Within RPBE ΔSCF on r²SCAN+rVV10 geometries, a surface Ir atom (bonded to 9 Ir, and to C and Mo of the adsorbate; 0.2 Å above the adsorbate-free surface's top heavy atom) beside reacted Mo(CO)6 (split into C4MoO4 (on Ir) and 2 × CO (on Ir)) on pristine iridium (111) substrate (0.98 nm⁻² coverage) (remark: its lab check passed, but had no case like this; other products may be lower) is found to have a core-level Ir 4f7/2 binding energy (from the Fermi level, calibrated to one measured line) of 60.64 eV and a core-level Ir 4f7/2 binding-energy shift (relative to the substrate's own line) of -0.16 eV.